Within AM05, a (1 1 1)-oriented surface of nickel (Ni) (4.0-Å-thick slab) is found to have a density of states N(E) averaged over approximately E$_{F}$ ± 0.2 eV of 1.975 states/eV per atom, a degree of spin polarisation around E$_{F}$ of -82.19 % and a maximum local spin moment of 0.677 μ_B.